Computed values

| compound | symmetry | case | method | remark | result |
|---|---|---|---|---|---|
| ordered ZnS0.75Se0.25 | Cmmm, orthorhombic | - | DFT (PBEsol) | doubtful | electronic DOS in a window of about ±0.2 eV centered on the Fermi energy 0.180 states/eV per atom |
| V2AlC MAX phase | P6_3/mmc, hexagonal | +1% axial strain in the [0001] direction | DFT-LDA | - | electronic DOS in a window of about ±0.2 eV centered on the Fermi energy 0.546 states/eV per atom; strain energy 1.074 meV/atom; uniaxial normal stress (compression negative) 2.910 GPa |
| FeCoNi6 | P4/mmm, tetragonal | - | DFT (PBEsol) | - | electronic DOS in a window of about ±0.2 eV centered on the Fermi energy 1.288 states/eV per atom; spin polarization P close to the Fermi level -76.22 %; maximum spin magnetic moment on a single atom 2.792 Bohr magnetons |
| Mg2Cu5 | I4/mmm, tetragonal | - | optB88-vdW | - | electronic DOS in a window of about ±0.2 eV centered on the Fermi energy 0.316 states/eV per atom |
| AuIn3 | I4/mmm | - | optB88-vdW | - | electronic DOS in a window of about ±0.2 eV centered on the Fermi energy 0.452 states/eV per atom; mean Fermi speed 12.63 10⁵ m/s |
| Ag2PbHfO4 | P-3m1, trigonal | - | r2SCAN meta-GGA | - | electronic DOS in a window of about ±0.2 eV centered on the Fermi energy 0.425 states/eV per atom |
| TiPdSi | F222, orthorhombic | using the TiGeSi cell parameters | r2SCAN meta-GGA | - | electronic DOS in a window of about ±0.2 eV centered on the Fermi energy 0.670 states/eV per atom |
| BaMoSb2 | I4/mmm, tetragonal | - | DFT-LDA | doubtful | electronic DOS in a window of about ±0.2 eV centered on the Fermi energy 0.549 states/eV per atom |